Computed values

When PbPdCo2O4 (space group P2/m) is calculated with DFT (PBEsol) (remark: doubtful), the electronic DOS in a window of about ±0.2 eV centered on the Fermi energy is 0.308 states/eV per atom.
We ran DFT (PBE) on Sr2ZrRuO6 (space group P4/mmm) and found that its electronic DOS in a window of about ±0.2 eV centered on the Fermi energy is 0.231 states/eV per atom, its spin polarization P close to the Fermi level is -70.62 % and its maximum local spin moment is 1.401 μB.
We ran DFT-LDA on WHfCSi (space group R3m) ((0001) in-plane biaxial strain of -3%) and found that its electronic DOS in a window of about ±0.2 eV centered on the Fermi energy is 0.615 states/eV per atom and its Fermi velocity averaged over the Fermi surface is 4.133 10⁵ m/s.
We ran DFT-LDA on SnTaS₃Se (space group P3m1) and found that its electronic DOS in a window of about ±0.2 eV centered on the Fermi energy is 0.461 states/eV per atom.
When Ti₃LiSe₆ (space group P3̄m1) ((0001) in-plane biaxial strain of +2.4%) is calculated with SCAN, the electronic DOS in a window of about ±0.2 eV centered on the Fermi energy is 0.453 states/eV per atom.
When Sc₂YB₂N₅ (space group Immm) is calculated with DFT (PBEsol), the electronic DOS in a window of about ±0.2 eV centered on the Fermi energy is 0.174 states/eV per atom.
We ran LAK on AlRhLi₂ (space group F4̄3m) and found that its electronic DOS in a window of about ±0.2 eV centered on the Fermi energy is 0.320 states/eV per atom and its Fermi velocity averaged over the Fermi surface is 8.181 10⁵ m/s.
We ran optB88-vdW on TcInAgCl₆ (space group R3) and found that its electronic DOS in a window of about ±0.2 eV centered on the Fermi energy is 0.850 states/eV per atom.